crystal  space group  case  theory  remark  result
Mo$_3$KSe$_3$  P6$_3$/m  neutral V$_{\mathrm{Mo}}$ defect, 28-atom simulation cell, with respect to the elemental phases  r²SCAN  doubtful  energy of formation 2.31 eV
(110)-oriented fluorite strontium fluoride surface  -  film thickness 8.0 Å  LDA  -  computed min. direct gap 5.758 eV
Zr2CN  P4/mmm  neutral C interstitial, 32-atom cell, from the pure elements  optB86b-vdW  doubtful: it includes the strain energy of another functional's geometry  energy of formation 4.36 eV
(010)-oriented marcasite-type iron diphosphide surface  -  film thickness 14.1 Å  r²SCAN  doubtful  computed min. direct gap 0.537 eV